DD-r²SCAN run on rutile GeO2 [P42/mnm], N on O's site, net spin 1 μB at charge 0 and 0 μB at charge -1 (remark: such values missed their lab check) finished: structural relaxation energy of the q = 0 state from the atomic positions of the q = -1 state = 1.25 eV, HR factor, q = 0, starting at the q = -1 geometry = 22, accepting-mode phonon energy ħΩ for charge state 0, along the 0/-1 configuration coordinate = 49 meV, structural relaxation energy of the q = -1 state from the atomic positions of the q = 0 state = 1.24 eV, HR factor, q = -1, starting at the q = 0 geometry = 21, accepting-mode phonon energy ħΩ for charge state -1, along the 0/-1 configuration coordinate = 52 meV
DD-r²SCAN run on low quartz (SiO2), tin-sulfur pair (Sn_{Si}–S_{O}), spin-polarized, total moment 1 μB at charge state +3 and 0 μB at charge state +2, not the lowest-energy structure but a metastable one at charge state +3 (remark: it has rearranged away from the named sites; one charge is never the lowest (negative U); an unsure charge correction; such values missed their lab check) finished: structural relaxation energy of the q = +3 state from the atomic positions of the q = +2 state = 1.30 eV, HR factor, q = +3, starting at the q = +2 geometry = 45, accepting-mode phonon energy ħΩ for charge state +3, along the +3/+2 configuration coordinate = 23 meV, structural relaxation energy of the q = +2 state from the atomic positions of the q = +3 state = 1.39 eV, HR factor, q = +2, starting at the q = +3 geometry = 48, accepting-mode phonon energy ħΩ for charge state +2, along the +3/+2 configuration coordinate = 23 meV